* ordered Sn0.5Si0.5O2 (#7), +3% uniaxial strain along [010], other dimensions held: r2SCAN CBM effective mass 0.58 mₑ
* InScO3 (#156), +2.4% biaxial strain in the (11-20) plane: PBEsol CBM effective mass 0.33 mₑ
* PbMgS2 (#160): LDA CBM effective mass 0.51 mₑ
* RbAsF6 (rubidium hexafluoroarsenate(V)) (#148), -2.4% uniaxial strain along [0001]: PBE CBM effective mass 1.09 mₑ
* In4GaAs2P3 (I-4m2): r2SCAN CBM effective mass 0.05 mₑ
* CdIn2Se4 (cadmium indium selenide) (#111): LDA CBM effective mass 0.10 mₑ [expt.: electron mass 0.15 m_e (α, 300 K, thermoelectric power)]
* CdPb3O4 (#99), on the lattice of CdSn3O4: PBE+D3(BJ) (remark: doubtful) CBM effective mass 1.40 mₑ
* LaLuAl2O6 (#121): r2SCAN CBM effective mass 0.69 mₑ
* LiZnP (F-43m), +1% biaxial strain in the (001) plane: PBE (remark: doubtful: the result may have an error that comes from the set-up or the analysis) CBM effective mass 0.33 mₑ
* MgFBr (P63/mmc): LAK CBM effective mass 0.38 mₑ
* SnO (tin(II) oxide) (#36): GLLB-SC CBM effective mass 0.33 mₑ
* GeSe (germanium(II) selenide), two-dimensional (2D) nanosheet, +3% biaxial strain in its plane: PBE CBM effective mass 0.25 mₑ
* Cs2ClBr (C2/m), +1.6% biaxial strain in the (001) plane: PBE CBM effective mass 0.41 mₑ
* Mg5Zn2O7 (#12), +1.5% uniaxial strain along [010]: PBEsol CBM effective mass 0.31 mₑ
* Al2PAs (R3m): WC CBM effective mass 0.32 mₑ
* Ga3AlAs2P2 (Cm): PBEsol CBM effective mass 0.10 mₑ